V2S in P4/nmm was studied in HSE06+D3(BJ), where its D(E) averaged from about 0.4 eV below to about 0.4 eV above EF equals 0.485 states/eV per atom.
Within r2SCAN+D3(BJ), a rhombohedral NaLuO₂(11-20) slab in R-3m, no. 166 (t_film = 9.9 Å) is found to have an electron affinity χ of 1.50 eV.
A neutral Ga_As center in tetragonal Ga₄NP₂As in P-4m2, no. 115 (32-atom supercell, elemental reference states) was studied in PBEsol, where its defect formation enthalpy ΔHf equals 1.52 eV.
Within HSE06, tetragonal TaMo₃W₂Al₂ in I4mm, no. 107 is found to have an average volume per atom of 15.7 Å3/atom.
Within PBEsol, a (100) surface slab of Ti₂Pt₂In (~7 Å thick, indexed on the ordered crystal's axes, outermost Pt replaced by Au) is found to have a D(E) averaged from about 0.2 eV below to about 0.2 eV above EF of 1.246 states/eV per atom.
Within HSE06, a (110) surface slab of Ti₄RhAg (approximately 8 Å thick, with Au on the outermost Rh sites) is found to have a computed bandgap of 0.00 eV.
A neutral Fe_Ru center in tetragonal RuFe₂Al₃ in P4/mmm, no. 123 (24-atom supercell, elemental reference states) was studied in PBEsol (remark: doubtful: it relaxed to a cell whose proportions differ from the given one's by over 8%), where its defect formation enthalpy ΔHf equals 0.58 eV.
Within r²SCAN, Ge substituting for Rh in VRh in P4/mmm (1 in 16) is found to have a ΔE_sub of -0.15 eV.
Within r2SCAN+rVV10, trigonal HfSn₂Pt₂S₁₀ in P3m1, no. 156 is found to have a computed largest eigenvalue gap in the neighborhood of the Fermi level of 0.562 eV and a computed highest occupied to lowest unoccupied eigenvalue gap of 0.562 eV.
S substituting for N (site 1 of 3) in HfZrCN in P3m1 (1 in 9) was studied in HSE06, where its D(E) averaged from about 0.4 eV below to about 0.4 eV above EF equals 0.194 states/eV per atom.
a tetragonal Nb₃IrPt₂(101) slab in P4/mmm, no. 123 (t_film = 10.9 Å) was studied in HSE06, where its work function equals 4.53 eV.
Within HSE06, monoclinic Cs₂Cd₂OSe₂ in C2/m, no. 12 is found to have a closest atom–atom distance of 2.117 Å.
A Sb_W center in hexagonal WAl₅ in P6₃22, no. 182 (on 1 of 8 sublattice sites) was studied in PBEsol, where its D(E) averaged from about 0.4 eV below to about 0.4 eV above EF equals 0.320 states/eV per atom.
a tetragonal LaPt₂SnP(110) slab in P4/nmm, no. 129 (t_film = 4.5 Å) was studied in r²SCAN (remark: doubtful), where its D(E) averaged from about 0.2 eV below to about 0.2 eV above EF equals 0.610 states/eV per atom.
A Hf_Al center in monoclinic WAlO₄ in C2/m, no. 12 (on 1 of 6 sublattice sites) was studied in r²SCAN, where its a equals 9.179 Å, its lattice constant c equals 4.576 Å and its mean dopant–neighbour distance over the 6 closest atoms equals 2.059 Å.
tetragonal InGaSe₂ in P4/mmm, no. 123 was studied in r²SCAN, where its average volume per atom equals 23.0 Å3/atom.